crystal & system & theory & result \\
\hline
dication [CeF₂(H₂O)₆]²⁺ in water & dodecahedral, singlet & ωB97M-V/SMD//B3LYP-D4 with no outer waters & HOMO energy -12.553 eV; LUMO energy (may be a diffuse state) -2.389 eV; continuum solvation energy -1036.0 kJ/mol; dipole moment (about the center of mass) 19.32 D \\
[Cu(C₆H₄O₂)(OH)(H₂O)]⁻(aq) & square planar, doublet, ligand bound by 2 phenolic O; ligand, in any protonation state: catecholate & ωB97M-V/SMD//B3LYP-D4 with no outer waters & HOMO energy -7.169 eV; LUMO energy (may be a diffuse state) 0.414 eV; continuum solvation energy -288.0 kJ/mol; dipole moment (about the center of mass) 5.50 D \\
aqueous-phase [Zr(C₂H₅O₂)(OH)₃(H₂O)] & distorted octahedral, singlet, ligand bound by 1 alcohol O and 1 alcohol OH, protonated at coordinated alcohol O; ligand, in any protonation state: ethylene glycol & ωB97M-V/SMD//B3LYP-D4 with no outer waters & HOMO energy -9.906 eV; LUMO energy (may be a diffuse state) 0.670 eV; continuum solvation energy -175.0 kJ/mol; dipole moment 14.32 D \\
aqueous-phase [Ga(C₂O₄)(OH)(H₂O)₃] & octahedral, singlet, ligand bound by 2 carboxyl O; ligand, in any protonation state: oxalate & ωB97M-V/SMD//B3LYP-D4 with no outer waters & HOMO energy -10.080 eV; LUMO energy (may be a diffuse state) 0.443 eV; continuum solvation energy -290.5 kJ/mol; dipole moment 22.94 D \\
dication [Hf(OH)₂(H₂O)₆]²⁺ in water & dodecahedral, singlet & ωB97M-V/SMD//B3LYP-D4 with no outer waters & HOMO energy -10.858 eV; LUMO energy (may be a diffuse state) 0.367 eV; continuum solvation energy -984.5 kJ/mol; dipole moment (about the center of mass) 13.22 D \\
[B(HO₂)(OH)₃]⁻(aq) & tetrahedral, singlet, ligand bound by 1 O, protonated at O; ligand, in any protonation state: peroxide & ωB97M-V/SMD//B3LYP-D4 with no outer waters & HOMO energy -9.760 eV; LUMO energy (may be a diffuse state) 0.831 eV; continuum solvation energy -309.8 kJ/mol; dipole moment (about the center of mass) 3.28 D \\
aqueous [Bi(HO2)(OH)(H2O)3]⁺ & roughly square pyramidal, singlet, ligand bound by 1 O, protonated at O; ligand, in any protonation state: peroxide & ωB97M-V/SMD//B3LYP-D4 with no outer waters & HOMO energy -9.783 eV; LUMO energy (may be a diffuse state) 0.593 eV; continuum solvation energy -373.7 kJ/mol; dipole moment (about the center of mass) 9.42 D \\
dication [Pt(C₂H₇NO)(H₂O)₂]²⁺ in water & square planar, singlet, ligand bound by 1 alcohol OH and 1 amine N, protonated at coordinated alcohol O; ligand, in any protonation state: ethanolamine & ωB97M-V/SMD//B3LYP-D4 with no outer waters & HOMO energy -10.088 eV; LUMO energy (may be a diffuse state) 0.316 eV; continuum solvation energy -888.5 kJ/mol; dipole moment (about the center of mass) 3.61 D \\
aqueous species Ti(H₃SiO₄)(OH)₂(H₂O)₃⁺ & distorted octahedral, singlet, ligand bound by 1 O, protonated at O ×3; ligand, in any protonation state: silicate & ωB97M-V/SMD//B3LYP-D4 with no outer waters & HOMO energy -11.292 eV; LUMO energy (may be a diffuse state) 0.129 eV; continuum solvation energy -412.6 kJ/mol; dipole moment (about the center of mass) 18.39 D \\
aqueous species Ni(HSO₄)(H₂O)₅⁺ & octahedral, triplet, ligand bound by 1 sulfuryl O, protonated at sulfuryl O; ligand, in any protonation state: sulfate & ωB97M-V/SMD//B3LYP-D4 with no outer waters & HOMO energy -10.680 eV; LUMO energy (may be a diffuse state) 0.387 eV; continuum solvation energy -516.2 kJ/mol; dipole moment (about the center of mass) 26.17 D \\
dication [Au(C₂H₃N₃)(OH)(H₂O)₂]²⁺ in water & square planar, singlet, ligand bound by 1 ring N, protonated at ring N; ligand, in any protonation state: 1,2,4-triazole & ωB97M-V/SMD//B3LYP-D4 with no outer waters & HOMO energy -11.304 eV; LUMO energy (may be a diffuse state) -1.723 eV; continuum solvation energy -875.5 kJ/mol; dipole moment (about the center of mass) 5.11 D \\
aqueous-phase [Ni(CO₃)(H₂O)₄] & distorted octahedral, triplet, ligand bound by 2 O; ligand, in any protonation state: carbonate & ωB97M-V/SMD//B3LYP-D4 with no outer waters & HOMO energy -8.958 eV; LUMO energy (may be a diffuse state) 0.557 eV; continuum solvation energy -303.2 kJ/mol; dipole moment 20.48 D \\
aqueous species Cu(C₇H₆N₂)(H₂O)₂⁺ & distorted T-shaped, singlet, ligand bound by 1 ring N, protonated at ring N; ligand, in any protonation state: benzimidazole & ωB97M-V/SMD//B3LYP-D4 with no outer waters & HOMO energy -8.858 eV; LUMO energy (may be a diffuse state) 0.561 eV; continuum solvation energy -262.8 kJ/mol; dipole moment (about the center of mass) 8.75 D \\
[Mn(HO₂)₃(H₂O)₃]⁻(aq) & distorted octahedral, sextet, ligand bound by 2 O and 1 OH, protonated at O ×2 and coordinated O; ligand, in any protonation state: peroxide & ωB97M-V/SMD//B3LYP-D4 with no outer waters & HOMO energy -7.896 eV; LUMO energy (may be a diffuse state) 0.818 eV; continuum solvation energy -344.5 kJ/mol; dipole moment (about the center of mass) 6.98 D \\
aqueous species In(CH₃N₅)(OH)₂(H₂O)₃⁺ & distorted octahedral, singlet, ligand bound by 1 ring N, protonated at ring N; ligand, in any protonation state: 5-aminotetrazolate & ωB97M-V/SMD//B3LYP-D4 with no outer waters & HOMO energy -9.628 eV; LUMO energy (may be a diffuse state) 0.210 eV; continuum solvation energy -339.5 kJ/mol; dipole moment (about the center of mass) 7.60 D \\
dication [Co(NH₃)₆]²⁺ in water & octahedral, quartet & ωB97M-V/SMD//B3LYP-D4 with no outer waters & HOMO energy -9.074 eV; LUMO energy (may be a diffuse state) 0.779 eV; continuum solvation energy -777.0 kJ/mol; dipole moment (about the center of mass) 0.04 D \\
aqueous species Co(C₃H₃O₄)(H₂O)₅⁺ & octahedral, quartet, ligand bound by 1 carboxyl O, protonated at carboxyl O; ligand, in any protonation state: malonate & ωB97M-V/SMD//B3LYP-D4 with no outer waters & HOMO energy -10.245 eV; LUMO energy (may be a diffuse state) 0.450 eV; continuum solvation energy -413.5 kJ/mol; dipole moment (about the center of mass) 19.92 D \\
aqueous-phase [Ru(C₂O₄)(H₂O)₄] & octahedral, singlet, ligand bound by 2 carboxyl O; ligand, in any protonation state: oxalate & ωB97M-V/SMD//B3LYP-D4 with no outer waters & HOMO energy -7.756 eV; LUMO energy (may be a diffuse state) 0.543 eV; continuum solvation energy -318.9 kJ/mol; dipole moment 26.78 D \\
aqueous [Zn(C6H5O7)(OH)(H2O)]²⁻ & distorted trigonal bipyramidal, singlet, ligand bound by 1 alcohol OH and 2 carboxyl O, protonated at coordinated alcohol O; ligand, in any protonation state: citrate & ωB97M-V/SMD//B3LYP-D4 with no outer waters & HOMO energy -9.532 eV; LUMO energy (may be a diffuse state) 0.642 eV; continuum solvation energy -795.7 kJ/mol; dipole moment (about the center of mass) 11.17 D \\
aqueous-phase [WO₂(C₂H₄O₂)₂(OH)₂] & distorted octahedral, singlet, ligand bound by 2 carboxyl O, protonated at carboxyl O ×2; ligand, in any protonation state: acetate & ωB97M-V/SMD//B3LYP-D4 with no outer waters & HOMO energy -10.886 eV; LUMO energy (may be a diffuse state) 0.583 eV; continuum solvation energy -98.5 kJ/mol; dipole moment 11.19 D \\
aqueous species ZrF₃(H₂O)₅⁺ & distorted square antiprismatic, singlet & ωB97M-V/SMD//B3LYP-D4 with no outer waters & HOMO energy -12.188 eV; LUMO energy (may be a diffuse state) 0.433 eV; continuum solvation energy -482.0 kJ/mol; dipole moment (about the center of mass) 20.66 D \\
aqueous [Ga(C4H5O6)(H2O)5]²⁺ & octahedral, singlet, ligand bound by 1 carboxyl O, protonated at alcohol O ×2 and carboxyl O; ligand, in any protonation state: L-tartrate & ωB97M-V/SMD//B3LYP-D4 with no outer waters & HOMO energy -10.507 eV; LUMO energy (may be a diffuse state) 0.224 eV; continuum solvation energy -1074.0 kJ/mol; dipole moment (about the center of mass) 32.34 D \\
aqueous species Ni(C₃H₄N₂)(OH)(H₂O)₄⁺ & octahedral, triplet, ligand bound by 1 ring N, protonated at ring N; ligand, in any protonation state: pyrazole & ωB97M-V/SMD//B3LYP-D4 with no outer waters & HOMO energy -9.585 eV; LUMO energy (may be a diffuse state) 0.518 eV; continuum solvation energy -295.2 kJ/mol; dipole moment (about the center of mass) 6.44 D \\
dication [Hf(NO₃)(OH)(H₂O)₅]²⁺ in water & dodecahedral, singlet, ligand bound by 2 O; ligand, in any protonation state: nitrate & ωB97M-V/SMD//B3LYP-D4 with no outer waters & HOMO energy -11.487 eV; LUMO energy (may be a diffuse state) 0.107 eV; continuum solvation energy -1029.4 kJ/mol; dipole moment (about the center of mass) 21.76 D \\
aqueous species Zn(C₃H₆NO₃)(H₂O)₄⁺ & octahedral, singlet, ligand bound by 1 amine N and 1 carboxyl O, protonated at alcohol O; ligand, in any protonation state: L-serinate & ωB97M-V/SMD//B3LYP-D4 with no outer waters & HOMO energy -9.924 eV; LUMO energy (may be a diffuse state) 0.430 eV; continuum solvation energy -419.1 kJ/mol; dipole moment (about the center of mass) 18.08 D \\
aqueous species Sn(H₂PO₄)(H₂O)₄⁺ & roughly square pyramidal, singlet, ligand bound by 1 phosphoryl O, protonated at phosphoryl O ×2; ligand, in any protonation state: phosphate & ωB97M-V/SMD//B3LYP-D4 with no outer waters & HOMO energy -9.986 eV; LUMO energy (may be a diffuse state) 0.594 eV; continuum solvation energy -331.0 kJ/mol; dipole moment (about the center of mass) 6.17 D \\
[WO₂F₄]²⁻(aq) & octahedral, singlet & ωB97M-V/SMD//B3LYP-D4 with no outer waters & HOMO energy -10.140 eV; LUMO energy (may be a diffuse state) 0.990 eV; continuum solvation energy -853.6 kJ/mol; dipole moment (about the center of mass) 1.19 D \\
[MoF₃(OH)(H₂O)₂]⁻(aq) & octahedral, quartet & ωB97M-V/SMD//B3LYP-D4 with no outer waters & HOMO energy -7.109 eV; LUMO energy (may be a diffuse state) 0.706 eV; continuum solvation energy -430.2 kJ/mol; dipole moment (about the center of mass) 15.82 D \\
C₂F₃O₂(1−) (solvent: water) & singlet; ligand, in any protonation state: trifluoroacetate & ωB97M-V/SMD//B3LYP-D4 with no outer waters & HOMO energy -10.246 eV; LUMO energy (may be a diffuse state) 1.077 eV; continuum solvation energy -242.4 kJ/mol; dipole moment (about the center of mass) 6.32 D \\
aqueous [Ta(C7H5O2)(OH)4(H2O)] & distorted octahedral, singlet, ligand bound by 1 carboxyl O; ligand, in any protonation state: benzoate & ωB97M-V/SMD//B3LYP-D4 with no outer waters & HOMO energy -9.563 eV; LUMO energy (may be a diffuse state) 0.423 eV; continuum solvation energy -102.3 kJ/mol; dipole moment 5.14 D \\
aqueous [Ga(C5HF6O2)(H2O)4]²⁺ & octahedral, singlet, ligand bound by 2 carbonyl O; ligand, in any protonation state: hexafluoroacetylacetonate & ωB97M-V/SMD//B3LYP-D4 with no outer waters & HOMO energy -10.233 eV; LUMO energy (may be a diffuse state) -0.945 eV; continuum solvation energy -982.8 kJ/mol; dipole moment (about the center of mass) 27.10 D \\
aqueous [Pb(C2O4)(H2O)2] & distorted seesaw, singlet, ligand bound by 2 carboxyl O; ligand, in any protonation state: oxalate & ωB97M-V/SMD//B3LYP-D4 with no outer waters & HOMO energy -9.737 eV; LUMO energy (may be a diffuse state) 0.544 eV; continuum solvation energy -279.8 kJ/mol; dipole moment 24.29 D \\